Calculated properties

1. barium polonide (BaPo) [Fm-3m]: SCAN+rVV10 (remark: doubtful: it includes the strain energy of another functional's geometry) ΔE$_f$ -1.69 eV/atom
2. La$_2$Pd$_6$Al [R-3m], (0001) slab, film thickness 11.6 Å: GGA-PBEsol electron work function 4.35 eV